Calculations on a neutral interstitial H atom (H_i) in In3GaAl2N6 (P3m1, trigonal) (36-atom cell, μ_i = μ_i(pure element)) with rev-vdW-DF2 (remark: doubtful: it includes the strain energy of another functional's geometry) yield a ΔE_f of 1.8 eV.
In experiments on C (graphite, P63/mmc), the vacancy formation energy is 7 eV (for C). With DFT (LDA), we obtain for a neutral single vacancy (Va_C) in 3R graphite (C) (in-plane strain: -0.75% biaxial, plane: (0001), cell size: 32 atoms, μ_i = μ_i(pure element)) (remark: doubtful: it includes the strain energy of another functional's geometry) a ΔE_f of 8.2 eV.
Calculations on a neutral vacant Ti site (Va_Ti) in HfTiB4 (P6/mmm, hexagonal) (24-atom cell, μ_i = μ_i(pure element)) with optB86b-vdW (remark: doubtful: it includes the strain energy of another functional's geometry) yield a ΔE_f of 5.7 eV.
Calculations on a neutral Cs vacancy (site 2 of 2) in Cs2Mg2Br3I3 (P-6m2) (30-atom cell, from the pure elements) with DFT-PBEsol yield a ΔE_f of 4.2 eV.
Calculations on a neutral Al vacancy in AlCu (P4/mmm) (under +1.5% of biaxial strain in the (001) plane, 32-atom cell, Cu-rich) with DFT-PBEsol yield a ΔE_f of 0.2 eV.
Calculations on a neutral vacant Hf site (Va_Hf) in HfZrO4 (P-4m2, tetragonal) (24-atom cell, μ_i = μ_i(pure element)) with SevenNet-0 (machine-learned potential) yield a ΔE_f of 15.8 eV.
Calculations on a neutral vacant Nb site (Va_Nb) in NbMoSSe3 (P3m1, trigonal) (24-atom cell, μ_i = μ_i(pure element)) with PBE+D3(BJ) yield a ΔE_f of 4.8 eV.
With DFT-PBEsol, we obtain for a neutral Se vacancy (next to 1 Al and 3 Ni) in LiAlNi4Se8 (I-4m2) (28-atom cell, from the pure elements) a ΔE_f of 1.5 eV.
Calculations on a neutral interstitial O atom (O_i) in Ti3MoAl8 (Imm2, orthorhombic) (24-atom cell, μ_i = μ_i(pure element)) with DFT (r2SCAN) (remark: doubtful: it includes the strain energy of another functional's geometry) yield a ΔE_f of -2.4 eV.
With MACE-MPA-0 (machine-learned potential), we obtain for a neutral S interstitial (S_i) in NbSnS2Se2 (P3m1, trigonal) (24-atom cell, μ_i = μ_i(pure element)) (remark: doubtful: it includes the strain energy of another functional's geometry) a ΔE_f of 1.4 eV.
Calculations on a neutral vacant Al site (Va_Al) (site 1 of 2) in InAl2BP4 (P3m1, trigonal) (32-atom cell, μ_i = μ_i(pure element)) with DFT (r2SCAN) (remark: doubtful) yield a ΔE_f of 4.3 eV.
With DFT (r2SCAN), we obtain for a neutral O interstitial in TaSi2 (P3212) (27-atom cell, Ta-rich) a ΔE_f of 0.2 eV.
Calculations on a neutral vacant N site (Va_N) (next to 4 Nb and 2 Ta) in TaNb3N4 (Cm, monoclinic) (24-atom cell, μ_i = μ_i(pure element)) with DFT (r2SCAN) yield a ΔE_f of 4.9 eV.
With DFT-PBE, we obtain for a neutral vacant Si site (Va_Si) (10-fold site) in ZrTa2Si6 (C222, orthorhombic) (36-atom cell, μ_i = μ_i(pure element)) a ΔE_f of 2.6 eV.
Calculations on a neutral vacant N site (Va_N) (site 2 of 4) in Sc5Al2N7 (C2/m, monoclinic) (42-atom cell, μ_i = μ_i(pure element)) with DFT-PBEsol yield a ΔE_f of 3.3 eV.
Calculations on a neutral vacant Sb site (Va_Sb) in GeSb2Te4 (R-3m, rhombohedral) (28-atom cell, μ_i = μ_i(pure element)) with DFT-PBE yield a ΔE_f of 0.6 eV.